First-principles data

| formula | space group | method | result |
|---|---|---|---|
| La₃Ag₂In₂ | C2/m | r2SCAN | mean Bader charge (La) 1.38 e; mean Bader charge (Ag) -0.83 e; mean Bader charge (In) -1.24 e |
| MgAgGa₂ | P4/mmm | r2SCAN | unscreened plasma energy of free electrons 9.59 eV; least unscreened plasma energy over polarisations 8.58 eV; lowest plasmon 13.37 eV; plasmonic quality −ε1/ε2 at 633 nm 0.97; sunlight absorbed by an opaque piece 18 %; daylight through a 10 nm film 16 % |